LaScNi2 in Amm2 was studied in r²SCAN, where its elastic constant C11 equals 107 GPa, its elastic constant C12 equals 61.0 GPa, its elastic constant C13 equals 67.7 GPa, its elastic constant C22 equals 91.2 GPa, its elastic constant C23 equals 50.4 GPa and its elastic constant C33 equals 99.1 GPa.

Within r²SCAN, TiPdGe in Pnma is found to have an elastic constant C44 of 73.5 GPa, an elastic constant C55 of 78.6 GPa and an elastic constant C66 of 102 GPa.

C10H8F3NO in P-1 was studied in r2SCAN+rVV10, where its elastic constant C45 equals -1.8 GPa, its elastic constant C46 equals -0.4 GPa and its elastic constant C56 equals 0.4 GPa.

Within r²SCAN, YMgCu4 in F-43m is found to have an elastic constant C11 of 156 GPa, an elastic constant C12 of 76.3 GPa and an elastic constant C44 of 56.9 GPa.